B1 Nb2 Ru6(111) surface [Fm-3m, #225], 4.5 Å thick layer
functional: HSE12
work function Φ: 4.76 eV

NiTa2Se6, Bi substituting for Se (site 2 of 3) in a sheet, 1 in 18
functional: DFT (r2SCAN)
remark: doubtful
work function Φ: 5.05 eV

Mn1 Se1(11-20) surface [P6_3/mmc, #194], 3.8 Å thick layer
functional: DFT-PBEsol
remark: not the ground state
work function Φ: 4.71 eV

Cu1 Si4 Ti4(010) surface [C2/m, #12], 5.4 Å thick layer
functional: DFT-PBEsol
work function Φ: 4.16 eV